Relaxed structures from a DFT study of O on As's site at the B core of the 90° Shockley partial in BAs (F-43m)

They can include metastable forms and reference structures, such as a clean host or a free molecule. Learned potentials proposed many of the starting structures, and made any amorphous part.

The defect in the dipole's cell (As287B288O, charge +1), relaxed in r2SCAN:
576
Lattice="16.5858 -16.6472 0.0114 18.557 16.6472 -0.0169 0 0 13.5337" pbc="T T T"
As 17.336 -14.201 0.026
B 19.245 -13.489 0.029
As 13.29 -11.445 0.021
As 19.156 -11.417 0.019
B 15.242 -10.739 0.021
B 21.069 -10.69 0.015
As 9.284 -8.686 0.023
As 15.207 -8.658 0.016
As 21.041 -8.639 0.009
B 11.261 -7.98 0.007
B 17.164 -7.964 0.014
As 17.182 -5.889 0.012
As 22.989 -5.911 0.002
B 24.936 -5.257 0.018
B 7.294 -5.168 0.023
B 13.273 -5.183 0.009
B 19.144 -5.198 0.008
As 24.967 -3.206 0.029
As 30.65 -3.225 -0.003
As 13.349 -3.098 0.007
As 19.223 -3.125 0.007
As 7.245 -3.027 0.028
B 3.242 -2.419 0.031
B 15.356 -2.416 0.006
B 21.196 -2.446 -0.001
As 15.547 -0.341 0.013
B 1.016 0.36 0.03
B 17.54 0.352 -0.001
As 17.779 2.423 0.004
As 30.001 2.374 0.019
As 6.482 2.525 0.03
As 11.992 2.501 0.01
B 25.821 3.012 0.037
B 13.949 3.147 0.001
B 19.773 3.119 0.004
B 31.942 3.125 0.014
As 25.847 5.13 0.019
As 14.052 5.208 0.004
As 19.884 5.195 0.005
B 27.84 5.839 0.009
B 16.003 5.892 0.002
B 21.872 5.878 0.01
As 10.254 7.981 -0.009
As 16.047 7.957 0.005
As 21.91 7.968 0.009
B 12.192 8.639 0.013
B 17.992 8.658 0.003
B 23.886 8.66 0.016
As 12.187 10.677 0.031
As 17.982 10.731 0.003
As 23.877 10.767 0.012
B 14.109 11.373 -0.004
B 19.924 11.437 0.005
As 19.857 13.514 0.005
B 15.95 14.179 -0.005
B 26.911 -2.582 0.109
As 3.038 -0.329 0.067
O 8.444 0.12 0.119
B 7.054 0.442 0.163
B 11.403 0.498 0.216
As 27.217 -0.588 0.413
B 9.606 0.498 0.887
As 29.496 -0.557 1.546
As 9.277 2.555 1.562
B 7.361 5.977 1.643
As 14.414 -14.215 1.713
B 16.339 -13.5 1.716
As 16.24 -11.428 1.711
As 22.036 -11.377 1.7
B 12.259 -10.79 1.712
B 18.174 -10.727 1.709
As 12.242 -8.681 1.708
As 18.139 -8.656 1.704
As 23.933 -8.641 1.677
B 8.292 -7.979 1.718
B 14.216 -7.974 1.709
B 20.079 -7.954 1.702
B 25.876 -8 1.693
As 25.877 -5.972 1.704
As 8.298 -5.857 1.717
As 14.235 -5.88 1.709
As 20.096 -5.892 1.7
B 10.297 -5.201 1.685
B 16.216 -5.194 1.705
B 22.047 -5.214 1.695
As 4.27 -3.093 1.724
As 10.359 -3.083 1.679
As 16.294 -3.115 1.705
As 22.112 -3.149 1.696
B 29.708 -2.583 1.697
B 24.065 -2.49 1.713
B 12.397 -2.375 1.685
B 18.282 -2.425 1.697
As 18.468 -0.352 1.684
As 24.236 -0.407 1.681
As 12.62 -0.29 1.712
B 20.474 0.343 1.664
B 33.245 0.347 1.684
B 14.623 0.36 1.696
As 14.868 2.432 1.691
As 20.735 2.411 1.687
As 3.644 2.466 1.713
B 28.873 2.979 1.707
B 16.84 3.121 1.693
B 22.774 3.075 1.691
B 5.51 3.223 1.704
B 11.142 3.283 1.678
As 28.829 5.115 1.7
As 16.952 5.193 1.693
As 22.854 5.166 1.697
As 11.191 5.295 1.686
B 24.857 5.829 1.72
B 13.128 5.926 1.694
B 18.919 5.89 1.695
As 24.878 7.949 1.709
As 13.155 7.966 1.702
As 18.964 7.967 1.696
B 15.087 8.653 1.696
B 20.927 8.665 1.698
As 15.077 10.709 1.697
As 20.919 10.75 1.698
B 16.999 11.418 1.694
B 22.878 11.464 1.703
As 16.931 13.487 1.688
B 18.844 14.202 1.692
As 18.638 16.293 1.695
B 27.808 -5.319 1.754
As 27.804 -3.292 1.799
B 6.232 -2.339 1.759
B 4.005 0.39 1.764
As 26.737 2.312 1.777
As 6.089 -0.236 1.885
B 26.193 0.283 1.939
As 9.761 -0.262 3.015
B 9.383 -2.321 3.327
As 32.289 -0.385 3.344
B 23.299 0.305 3.342
B 30.244 0.309 3.317
B 8.323 3.304 3.264
As 8.319 5.317 3.322
As 17.335 -14.202 3.407
B 19.241 -13.486 3.411
As 13.285 -11.453 3.402
As 19.152 -11.419 3.401
B 15.239 -10.745 3.401
B 21.068 -10.705 3.396
As 9.282 -8.693 3.409
As 15.207 -8.663 3.399
As 21.036 -8.653 3.392
B 11.256 -7.977 3.401
B 17.163 -7.967 3.396
B 22.969 -7.974 3.376
As 11.273 -5.867 3.401
As 17.183 -5.892 3.394
As 22.974 -5.936 3.385
B 24.917 -5.314 3.39
B 13.26 -5.17 3.403
B 19.143 -5.198 3.39
B 7.309 -5.121 3.413
As 24.931 -3.296 3.397
As 30.649 -3.21 3.408
As 13.317 -3.073 3.411
As 19.221 -3.127 3.387
As 7.301 -2.988 3.414
B 3.213 -2.426 3.404
B 15.337 -2.409 3.399
B 21.185 -2.443 3.384
As 21.344 -0.369 3.367
As 2.994 -0.333 3.411
As 15.513 -0.335 3.413
B 1.011 0.36 3.39
B 11.718 0.387 3.404
B 17.537 0.353 3.392
As 17.781 2.423 3.383
As 23.709 2.363 3.413
As 29.969 2.382 3.379
As 12.001 2.471 3.36
As 6.452 2.573 3.409
B 13.954 3.135 3.382
B 19.778 3.115 3.38
B 31.929 3.114 3.381
As 25.841 5.123 3.438
As 14.053 5.203 3.383
As 19.886 5.193 3.384
B 27.839 5.83 3.401
B 16.003 5.887 3.384
B 21.874 5.876 3.387
B 10.244 5.969 3.371
As 10.252 7.994 3.384
As 16.045 7.953 3.385
As 21.912 7.969 3.388
B 12.194 8.637 3.398
B 17.989 8.654 3.387
B 23.889 8.668 3.395
As 12.192 10.67 3.42
As 17.978 10.727 3.385
As 23.889 10.779 3.392
B 14.107 11.383 3.395
B 19.916 11.43 3.387
As 19.842 13.505 3.382
B 15.948 14.18 3.378
B 26.829 -2.593 3.507
B 25.811 3.005 3.479
B 6.906 0.575 3.717
As 26.515 -0.591 3.813
B 8.542 0.553 4.415
As 24.222 -0.563 4.928
As 9.176 2.523 4.922
B 33.23 0.345 5.048
B 11.115 3.178 5.049
B 7.362 5.971 5.034
As 14.396 -14.219 5.092
B 16.326 -13.507 5.097
As 16.233 -11.433 5.094
As 22.031 -11.375 5.094
B 12.284 -10.758 5.096
B 18.168 -10.731 5.092
As 12.258 -8.666 5.092
As 18.134 -8.661 5.089
As 23.934 -8.641 5.067
B 8.289 -7.976 5.099
B 14.225 -7.965 5.09
B 20.072 -7.962 5.083
B 25.874 -7.984 5.085
As 25.876 -5.954 5.095
As 8.292 -5.855 5.098
As 14.244 -5.878 5.088
As 20.086 -5.904 5.082
B 27.813 -5.305 5.123
B 16.221 -5.193 5.085
B 22.032 -5.237 5.077
B 10.276 -5.14 5.084
As 22.081 -3.189 5.076
As 4.227 -3.122 5.092
As 16.303 -3.116 5.083
As 10.293 -3.022 5.061
B 24.023 -2.576 5.073
B 29.669 -2.507 5.088
B 6.158 -2.366 5.096
B 12.334 -2.352 5.117
B 18.289 -2.423 5.079
As 29.488 -0.413 5.058
As 18.475 -0.349 5.079
B 20.461 0.349 5.064
B 3.841 0.377 5.129
B 14.556 0.369 5.124
As 14.871 2.437 5.079
As 20.72 2.418 5.079
As 3.629 2.467 5.094
B 16.847 3.12 5.075
B 22.742 3.096 5.082
B 28.956 3.082 5.1
B 5.507 3.228 5.098
As 11.17 5.237 5.056
As 16.956 5.195 5.076
As 22.843 5.179 5.085
As 28.88 5.168 5.089
B 13.115 5.9 5.076
B 18.921 5.886 5.077
B 24.843 5.853 5.104
As 13.147 7.95 5.085
As 18.963 7.962 5.078
As 24.871 7.959 5.092
B 15.085 8.637 5.077
B 20.922 8.655 5.08
As 15.078 10.692 5.078
As 20.908 10.737 5.078
B 16.998 11.416 5.076
B 22.859 11.442 5.081
As 16.932 13.489 5.072
B 18.847 14.201 5.074
As 18.64 16.292 5.06
As 27.803 -3.273 5.16
As 5.788 -0.282 5.184
As 12.474 -0.262 5.201
As 26.987 2.346 5.167
B 27.535 0.306 5.328
As 8.657 -0.269 6.394
B 8.334 3.265 6.649
B 9.13 -2.33 6.675
As 21.42 -0.376 6.724
B 23.476 0.307 6.699
B 30.423 0.303 6.72
As 23.747 2.373 6.745
As 8.317 5.292 6.713
B 10.246 5.95 6.746
As 17.325 -14.203 6.792
B 19.231 -13.489 6.79
As 13.291 -11.447 6.79
As 19.15 -11.417 6.784
B 15.242 -10.74 6.789
B 21.063 -10.688 6.776
As 9.283 -8.685 6.791
As 15.207 -8.659 6.784
As 21.038 -8.638 6.775
B 11.257 -7.97 6.779
B 17.163 -7.964 6.781
B 22.977 -7.957 6.762
As 11.276 -5.862 6.764
As 17.182 -5.888 6.779
As 22.989 -5.91 6.771
B 24.936 -5.257 6.785
B 7.257 -5.174 6.786
B 13.266 -5.177 6.777
B 19.144 -5.196 6.775
As 24.968 -3.206 6.796
As 30.651 -3.225 6.764
As 7.19 -3.081 6.779
As 13.341 -3.09 6.772
As 19.223 -3.124 6.772
B 3.217 -2.427 6.797
B 15.353 -2.414 6.772
B 21.195 -2.445 6.765
As 32.37 -0.377 6.754
As 2.977 -0.338 6.832
As 15.56 -0.34 6.773
B 0.985 0.356 6.802
B 6.732 0.405 6.845
B 17.546 0.353 6.762
As 17.782 2.424 6.769
As 30.001 2.373 6.787
As 6.48 2.5 6.772
As 12.059 2.555 6.774
B 25.821 3.012 6.804
B 19.774 3.118 6.769
B 31.942 3.123 6.783
B 13.995 3.179 6.767
As 25.846 5.13 6.786
As 14.073 5.228 6.769
As 19.883 5.193 6.772
B 27.84 5.84 6.777
B 16.016 5.903 6.769
B 21.868 5.874 6.776
As 10.252 7.98 6.757
As 16.052 7.963 6.771
As 21.904 7.96 6.776
B 12.192 8.638 6.779
B 17.994 8.66 6.77
B 23.874 8.651 6.782
As 12.187 10.677 6.798
As 17.98 10.73 6.77
As 23.86 10.748 6.776
B 14.11 11.374 6.763
B 19.918 11.432 6.772
As 19.843 13.508 6.773
B 15.953 14.179 6.764
B 26.912 -2.582 6.876
B 11.613 0.567 7.019
As 27.218 -0.588 7.18
B 9.967 0.567 7.687
As 29.498 -0.558 8.314
As 9.325 2.544 8.265
As 23.933 -8.646 8.446
B 10.281 -5.126 8.429
As 10.304 -3.004 8.369
B 12.389 -2.352 8.447
As 24.234 -0.407 8.447
B 20.475 0.344 8.431
B 5.493 3.221 8.438
B 11.173 3.308 8.438
B 7.361 5.967 8.409
As 14.414 -14.216 8.484
B 16.338 -13.501 8.487
As 16.24 -11.429 8.48
As 22.03 -11.377 8.455
B 12.259 -10.788 8.48
B 18.174 -10.728 8.477
As 12.241 -8.677 8.472
As 18.139 -8.656 8.472
B 8.292 -7.969 8.482
B 14.215 -7.972 8.476
B 20.079 -7.954 8.468
B 25.876 -8.001 8.46
As 25.876 -5.973 8.471
As 14.235 -5.878 8.472
As 20.096 -5.891 8.466
As 8.294 -5.844 8.47
B 27.808 -5.32 8.521
B 16.216 -5.193 8.471
B 22.046 -5.213 8.463
As 4.248 -3.104 8.491
As 16.296 -3.113 8.469
As 22.112 -3.147 8.463
B 29.709 -2.583 8.465
B 24.065 -2.489 8.48
B 6.198 -2.359 8.501
B 18.284 -2.423 8.463
As 18.471 -0.351 8.451
As 12.729 -0.28 8.505
B 33.246 0.346 8.462
B 3.949 0.382 8.527
B 14.691 0.366 8.479
As 26.737 2.313 8.545
As 14.891 2.442 8.461
As 20.735 2.412 8.455
As 3.628 2.462 8.47
B 28.873 2.979 8.475
B 16.855 3.127 8.463
B 22.774 3.076 8.459
As 28.829 5.115 8.467
As 16.96 5.198 8.462
As 22.854 5.166 8.465
As 11.202 5.312 8.451
B 24.857 5.831 8.487
B 13.14 5.936 8.459
B 18.923 5.892 8.463
As 13.16 7.973 8.469
As 18.965 7.968 8.464
As 24.878 7.952 8.474
B 15.091 8.657 8.463
B 20.925 8.663 8.466
As 15.078 10.712 8.465
As 20.914 10.746 8.466
B 17.001 11.42 8.463
B 22.868 11.456 8.468
As 16.932 13.487 8.459
B 18.845 14.202 8.466
As 18.639 16.293 8.479
As 27.804 -3.293 8.566
As 5.99 -0.26 8.604
B 26.192 0.284 8.705
As 9.864 -0.229 9.707
B 8.332 3.266 10.007
B 22.97 -7.975 10.142
As 11.268 -5.841 10.138
B 9.374 -2.286 10.072
As 21.344 -0.367 10.135
As 32.288 -0.385 10.116
B 23.299 0.306 10.11
B 30.243 0.309 10.087
As 29.969 2.382 10.147
As 12.016 2.485 10.124
As 6.421 2.608 10.148
B 31.93 3.114 10.15
As 8.334 5.3 10.079
B 10.25 5.97 10.137
B 15.948 14.18 10.148
As 17.34 -14.202 10.18
B 19.247 -13.488 10.18
As 13.285 -11.453 10.169
As 19.154 -11.421 10.169
B 15.239 -10.745 10.168
B 21.069 -10.707 10.159
As 9.282 -8.687 10.17
As 15.207 -8.663 10.165
As 21.037 -8.654 10.156
B 11.253 -7.963 10.161
B 17.163 -7.967 10.163
As 17.183 -5.892 10.16
As 22.974 -5.936 10.152
B 24.917 -5.314 10.156
B 13.261 -5.164 10.164
B 19.143 -5.198 10.158
B 7.316 -5.113 10.167
As 24.93 -3.296 10.163
As 30.648 -3.21 10.177
As 13.323 -3.069 10.163
As 19.221 -3.127 10.154
As 7.305 -2.975 10.16
B 3.226 -2.423 10.183
B 15.346 -2.407 10.165
B 21.185 -2.442 10.151
As 3.026 -0.33 10.212
As 15.543 -0.335 10.197
B 1.028 0.361 10.179
B 11.786 0.405 10.177
B 17.555 0.354 10.17
As 17.786 2.425 10.156
As 23.709 2.364 10.18
B 25.811 3.006 10.246
B 13.966 3.143 10.15
B 19.782 3.117 10.151
As 25.842 5.125 10.204
As 14.058 5.208 10.151
As 19.889 5.196 10.153
B 27.84 5.833 10.167
B 16.008 5.891 10.153
B 21.876 5.879 10.155
As 10.251 7.996 10.152
As 16.048 7.955 10.154
As 21.915 7.972 10.155
B 12.195 8.637 10.166
B 17.992 8.657 10.155
B 23.893 8.673 10.161
As 12.193 10.67 10.188
As 17.981 10.729 10.155
As 23.893 10.786 10.156
B 14.107 11.382 10.164
B 19.92 11.433 10.157
As 19.849 13.509 10.158
B 26.829 -2.593 10.274
B 6.857 0.609 10.337
As 26.514 -0.591 10.579
B 8.486 0.806 10.703
As 24.222 -0.563 11.694
As 9.162 2.498 11.72
As 23.938 -8.643 11.829
B 20.074 -7.965 11.85
As 20.087 -5.906 11.849
B 10.281 -5.159 11.845
B 22.032 -5.237 11.843
As 22.081 -3.189 11.843
As 16.305 -3.117 11.85
As 10.336 -2.996 11.799
B 24.023 -2.576 11.84
B 18.291 -2.423 11.847
As 29.484 -0.413 11.824
B 20.465 0.349 11.836
B 33.233 0.346 11.819
As 20.723 2.419 11.848
B 16.843 3.121 11.846
B 11.103 3.164 11.808
As 11.163 5.23 11.823
As 16.955 5.195 11.846
B 13.11 5.892 11.842
B 18.923 5.889 11.845
B 7.372 5.964 11.794
As 18.967 7.966 11.846
B 15.083 8.635 11.845
B 20.929 8.662 11.848
As 15.078 10.691 11.846
As 20.92 10.748 11.847
B 16.998 11.416 11.845
B 22.879 11.459 11.85
As 16.934 13.489 11.841
B 18.851 14.203 11.846
As 18.648 16.294 11.835
As 14.399 -14.219 11.861
B 16.332 -13.505 11.866
As 16.236 -11.432 11.862
As 22.036 -11.367 11.86
B 12.283 -10.756 11.86
B 18.171 -10.732 11.86
As 12.257 -8.662 11.85
As 18.135 -8.661 11.856
B 8.292 -7.976 11.864
B 14.225 -7.964 11.854
B 25.876 -7.983 11.852
As 25.876 -5.953 11.862
As 14.244 -5.878 11.85
As 8.297 -5.85 11.856
B 27.812 -5.304 11.89
B 16.222 -5.193 11.851
As 27.802 -3.273 11.927
As 4.268 -3.1 11.866
B 29.667 -2.507 11.855
B 12.368 -2.353 11.877
B 6.227 -2.34 11.853
As 18.482 -0.35 11.855
B 3.957 0.387 11.919
B 14.559 0.37 11.898
As 26.986 2.346 11.934
As 14.864 2.435 11.853
As 3.649 2.47 11.867
B 22.744 3.098 11.851
B 28.955 3.083 11.866
B 5.515 3.243 11.872
As 22.845 5.181 11.852
As 28.88 5.17 11.854
B 24.844 5.855 11.871
As 13.144 7.946 11.853
As 24.874 7.963 11.857
As 5.985 -0.254 11.992
As 12.464 -0.266 11.978
B 27.532 0.306 12.094
B 8.326 3.281 13.447
B 22.979 -7.958 13.525
As 11.284 -5.874 13.53
B 9.285 -2.733 13.518
As 21.423 -0.377 13.493
As 32.365 -0.377 13.518
B 23.478 0.306 13.466
B 30.42 0.304 13.485
As 23.749 2.373 13.512
As 8.323 5.301 13.478
B 10.248 5.951 13.514
